DFT results

At the RPBE//r²SCAN+rVV10 level, the reaction O(surface) + 1/2 S2(g) → S(surface) + 1/2 O2(g) on monoclinic HfO2 with 10.7 S-for-O substitutions per nm² on its originally clean (-111) facet (1.31 nm² surface cell) (remark: not checked against measurements; a rebuilt layer, which a real surface needn't reach) shows a mean energy of reaction for building up this coverage from zero of 2.18 eV. According to RPBE//r²SCAN+rVV10, the reaction S(g) → S(surface) on initially clean Mo(110) after adsorption of 7.2 S atoms per nm² (0.84 nm² surface cell) (remark: r2SCAN+rVV10 missed its lab check) has a mean energy of reaction for building up this coverage from zero of -5.46 eV. According to r²SCAN+rVV10, the reaction O(surface) + F2(g) → 2 F(surface) + 1/2 O2(g) on fluorinated rutile SnO2(110) slab (initially 4.7 terminal F nm⁻² and 4.7 μ-F nm⁻²) with 1.6 O nm⁻² exchanged for 2 F each (1.29 nm² surface cell) (remark: not checked against measurements; a rebuilt layer, which a real surface needn't reach; sensitive to the slab's thickness) has a mean energy of reaction for building up this coverage from zero of -3.24 eV. According to HSE06//r²SCAN+rVV10, the reaction HCl(g) → HCl(surface, split or whole) on restructured a-Si3N4 with NH2 and NH groups after adsorption of 0.9 HCl molecules per nm² (1.16 nm² surface cell) (remark: not checked against measurements; a rebuilt layer, which a real surface needn't reach; its edge-sharing tetrahedra may be unusually reactive; one patch of a glass that a learned potential made) has a mean energy of reaction for building up this coverage from zero of -1.97 eV. At the HSE06//r²SCAN+rVV10 level, the reaction 1/2 H2(g) → H(surface) on previously adsorbate-free noncrystalline InGaZnO4 surface carrying 12.0 hydrogen adatoms per square nanometer (1.16 nm² surface cell) (remark: not checked against measurements; a rebuilt layer, which a real surface needn't reach; one patch of a glass that a learned potential made) shows a mean energy of reaction for building up this coverage from zero of -0.40 eV and a ΔEr averaged over the coverage interval starting at 6.9 nm⁻² and ending at this coverage of -0.23 eV. At the r²SCAN+rVV10 level, the reaction OH(surface) + 1/2 Br2(g) → Br(surface) + 1/2 O2(g) + 1/2 H2(g) on hydroxylated monoclinic ZrO2(-111) with a bridging OH coverage of 4.5 per nm², in which 3.0 OH per nm² have been replaced by Br (1.33 nm² surface cell) (remark: not checked against measurements) shows a mean energy of reaction for building up this coverage from zero of 1.41 eV. At the HSE06//r²SCAN+rVV10 level, the reaction H(g) → H(surface) on initially bare diamond(100), with symmetric dimers (2×1), after adsorbing 15.8 H per nm² (1.01 nm² cell) (remark: r2SCAN+rVV10 missed its lab check on metals; r2SCAN+rVV10's magnetism here may be an artefact) shows a mean energy of reaction for building up this coverage from zero of -4.30 eV. At the r²SCAN+rVV10 level, the reaction Br(g) → Br(surface) on silicon (100) surface, initially bare with p(2×2) buckled dimers, with 6.8 × 10¹⁴ Br atoms/cm² adsorbed (1.18 nm² surface cell) (remark: this method missed its lab check on metals) shows a mean energy of reaction for building up this coverage from zero of -3.63 eV. At the rev-vdW-DF2//r²SCAN+rVV10 level, the reaction HBr(g) → HBr(surface, split or whole) on rearranged, otherwise clean β-Ga2O3(010) slab with HBr adsorbed at an areal density of 0.7 nm⁻² (1.37 nm² surface cell) (remark: not checked against measurements) shows a mean energy of reaction for building up this coverage from zero of -2.23 eV. According to HSE06//r²SCAN+rVV10, the reaction HF(g) → HF(surface, split or whole) on OH-terminated a-Ta2O5 with 4.7 HF/nm² adsorbed (rearranged structure) (1.27 nm² surface cell) (remark: not checked against measurements; a rebuilt layer, which a real surface needn't reach; one patch of a glass that a learned potential made) has a mean energy of reaction for building up this coverage from zero of -1.05 eV and a ΔEr averaged over the coverage interval starting at 3.1 nm⁻² and ending at this coverage of -0.66 eV. According to RPBE//r²SCAN+rVV10, the reaction OH(surface) + HF(g) → F(surface) + H2O(g) on hydroxylated bixbyite In2O3(111), with 3.4 bridging OH per nm², after replacing 3.4 OH per nm² by F (1.78 nm² cell) (remark: not checked against measurements) has a mean energy of reaction for building up this coverage from zero of -0.37 eV and a ΔEr averaged over the coverage interval starting at 2.3 nm⁻² and ending at this coverage of -0.24 eV. According to RPBE//r²SCAN+rVV10, the reaction Cl(g) → Cl(surface) on initially clean Al(100) after adsorption of 9.4 Cl atoms per nm² (1.27 nm² surface cell) (remark: r2SCAN+rVV10 missed its lab check; a rebuilt layer, which a real surface needn't reach) has a mean energy of reaction for building up this coverage from zero of -3.24 eV. According to r²SCAN+rVV10, the reaction HCl(g) → HCl(surface, split or whole) on originally adsorbate-free (111) facet of bixbyite Y2O3 after an uptake of 6.2 HCl per nm² (1.94 nm² surface cell) (remark: not checked against measurements; a rebuilt layer, which a real surface needn't reach) has a mean energy of reaction for building up this coverage from zero of -2.19 eV and a ΔEr averaged over the coverage interval starting at 4.6 nm⁻² and ending at this coverage of -0.93 eV. At the r²SCAN+rVV10 level, the reaction F(g) → F(surface) on initially bare Cu(111), after adsorbing 1.5 F per nm² (0.66 nm² cell) (remark: this method missed its lab check) shows a mean energy of reaction for building up this coverage from zero of -4.06 eV. At the rev-vdW-DF2//r²SCAN+rVV10 level, the reaction Cl(g) → Cl(surface) on bare NiAl(110) following chlorine adsorption, 8.7 × 10¹⁴ cm⁻² Cl added (0.92 nm² surface cell) (remark: r2SCAN+rVV10 missed its lab check) shows a mean energy of reaction for building up this coverage from zero of -3.41 eV. At the rev-vdW-DF2//r²SCAN+rVV10 level, the reaction O(g) → O(surface) on initially bare Rh(100), after adsorbing 27.9 O per nm² (1.15 nm² cell) (remark: r2SCAN+rVV10 missed its lab check; a rebuilt layer, which a real surface needn't reach) shows a mean energy of reaction for building up this coverage from zero of -4.51 eV. At the r²SCAN+rVV10 level, the reaction 1/2 F2(g) → F(surface) on germanium (100) surface, initially bare with p(2×2) buckled dimers, with 15.6 × 10¹⁴ F atoms/cm² adsorbed (1.28 nm² surface cell) (remark: this method missed its lab check on metals; a rebuilt layer, which a real surface needn't reach) shows a mean energy of reaction for building up this coverage from zero of -3.54 eV and a ΔEr averaged over the coverage interval starting at 12.5 nm⁻² and ending at this coverage of -3.27 eV. According to r²SCAN+rVV10, the reaction HCl(g) → Cl(surface) + 1/2 H2(g) on bare AlN(10-10) following chlorine adsorption, 6.5 × 10¹⁴ cm⁻² Cl added (0.93 nm² surface cell) (remark: not checked against measurements; a rebuilt layer, which a real surface needn't reach) has a mean energy of reaction for building up this coverage from zero of -1.39 eV. According to HSE06//r²SCAN+rVV10, the reaction HF(g) → HF(surface, split or whole) on hydroxylated (0001) surface of wurtzite ZnO, bearing 5.6 bridging OH per nm², after uptake of 1.8 HF per nm² (1.08 nm² surface cell) (remark: not checked against measurements; a rebuilt layer, which a real surface needn't reach; the polar slab has an unscreened field) has a mean energy of reaction for building up this coverage from zero of -1.64 eV and a ΔEr averaged over the coverage interval starting at 0.9 nm⁻² and ending at this coverage of -1.62 eV. At the rev-vdW-DF2//r²SCAN+rVV10 level, the reaction H(surface) + 1/2 I2(g) → I(surface) + 1/2 H2(g) on Si0.5Ge0.5(100)-(2×1), one H per dimer atom, with 6.5 H per nm² then replaced by I (1.23 nm² surface cell) (remark: r2SCAN+rVV10 missed its lab check on metals; one random arrangement of the alloy) shows a mean energy of reaction for building up this coverage from zero of -0.87 eV. According to HSE06//r²SCAN+rVV10, the reaction 1/2 O2(g) → O(surface) on 4H-SiC(0001), with one H on each top Si atom, after adsorbing 6.1 O per nm² (0.98 nm² surface cell) (remark: r2SCAN+rVV10 missed its lab check on metals; a rebuilt layer, which a real surface needn't reach; on the hexagonally stacked one of this polytype's two terraces; this coverage is unstable against its neighbours, or a lower structure was missed) has a mean energy of reaction for building up this coverage from zero of -3.68 eV and a ΔEr averaged over the coverage interval starting at 2.0 nm⁻² and ending at this coverage of -3.81 eV. At the rev-vdW-DF2//r²SCAN+rVV10 level, the reaction Br(g) → Br(surface) on initially clean Ru(0001) after adsorption of 15.9 Br atoms per nm² (0.76 nm² surface cell) (remark: r2SCAN+rVV10 missed its lab check; a rebuilt layer, which a real surface needn't reach) shows a mean energy of reaction for building up this coverage from zero of -2.33 eV. According to RPBE//r²SCAN+rVV10, the reaction HF(g) → HF(surface, split or whole) on HF-adsorbed α-cristobalite SiO2(101) (4.9 molecules/nm² on a surface already bearing 4.9 F/nm²) (1.63 nm² surface cell) (remark: not checked against measurements; a rebuilt layer, which a real surface needn't reach) has a mean energy of reaction for building up this coverage from zero of -0.29 eV and a ΔEr averaged over the coverage interval starting at 3.7 nm⁻² and ending at this coverage of -0.18 eV. At the HSE06//r²SCAN+rVV10 level, the reaction O(surface) + Cl2(g) → 2 Cl(surface) + 1/2 O2(g) on initially clean rutile TiO2(110) with 3.5 O atoms per nm² each replaced by 2 Cl atoms (1.15 nm² surface cell) (remark: not checked against measurements; sensitive to the slab's thickness) shows a mean energy of reaction for building up this coverage from zero of 0.09 eV.